When BaRuN2 (space group R3m) is calculated with r²SCAN+rVV10, the theoretical energy gap is 0.00 eV.
When InAlO3 (space group P63/mmc) is calculated with r2SCAN, the theoretical direct gap Eg,dir is 3.355 eV.
We ran PBEsol on Ba2SrZr3O9 (space group Cmmm) and found that its formation enthalpy is -3.37 eV per atom.
We ran r2SCAN on Cr2As2O7 (space group C2/m) and found that its magnetic moment is 0.00 μ_B/atom.
We ran MEAM (force field) on MnFeNi6 (space group P4/mmm) and found that its cell volume per atom is 11.3 Å^3/atom.
We ran HSEsol on HfZrMoN3 (space group P3m1) and found that its theoretical energy gap is 0.00 eV.
When rock-salt HfN (space group Fm-3m) is calculated with revPBE, the mean density of states in a window of roughly ±0.2 eV centred on EF is 0.314 states/eV per atom and the average electron speed at the Fermi level is 10.62 10⁵ m/s.
When Co3PO7 (space group R3m) (on the lattice of Fe3PO7) is calculated with PBE, the average nearest-neighbor distance ⟨dNN⟩ is 1.757 Å and the mean bond length between the Co site and its 4 nearest neighbours is 1.935 Å.
We ran AM05 on Cu2InAlO4 (space group C2/m) (remark: doubtful) and found that its mh* (harmonic average over directions) is 3.073 m0.
When Sc4In3N7 (space group R-3m) (14% unlike-species pairs, R-3m ordering) is calculated with LDA (remark: doubtful: it includes the strain energy of another functional's geometry), the ΔE relative to the R-3m ordered structure (29% unlike pairs) is -9.951 meV per atom.
When CaGa2Al2 (space group Imm2) is calculated with MACE-MPA-0 (machine-learned potential), the formation enthalpy is -0.30 eV per atom.
We ran HSE06 on ordered Zr0.75Ti0.25S2 (space group Amm2) (pressure: 3 GPa) and found that its theoretical direct gap Eg,dir is 1.365 eV.